Calculated properties

amorphous HfO2 with 6.7 OH per nm², reaction O-H* + HfCpCl3 → O-Hf(C5H5)Cl2* + HCl (HfCpCl3 = trichloro(cyclopentadienyl)hafnium) at a full inhibitor layer of aniline (bound by aniline + OH* → C6H6N* + H2O; 4.2 per nm²), 1.19 nm² cell, gas at 10 Pa | transition-state theory on ωB97M-V//r²SCAN+rVV10 (remark: not checked against measurements; a higher saddle may lie on the way; from a constrained structure, not a true saddle; one patch of a glass that a learned potential made; the products lie above the transition state; with estimated vibrations) | base-10 logarithm of the per-site net rate in s⁻¹ at 150 °C, assuming no competing reactions -23.0 | base-10 logarithm of the per-site net rate in s⁻¹ at 250 °C, assuming no competing reactions -19.1 | base-10 logarithm of the per-site net rate in s⁻¹ at 350 °C, assuming no competing reactions -16.4